DFT results

Zn4AuY in F-43m, no. 216
functional: PBEsol
average volume per atom: 16.6 Å3/atom

orthorhombic SiS2 in Ibam, -1.5% biaxial strain in the (010) plane
functional: rev-vdW-DF2
absorption edge at α = 10 μm⁻¹: 3.866 eV
R at 589 nm: 17.06 %
RI at 589 nm: 2.407
extinction coefficient κ (λ = 589 nm): 0.000
RI at 193 nm: 2.900
extinction coefficient κ (λ = 193 nm): 1.546